First-principles data

DFT-r2SCAN predicts that Pb4SnF10 [R-3m] has a calculated least direct gap of 3.89 eV and a calculated band gap with spin-orbit coupling of 3.43 eV.
DFT-HSE06 gives rhombohedral NaAgCa2Br6 [R3] a calculated least direct gap of 4.65 eV and a calculated band gap with spin-orbit coupling of 4.60 eV.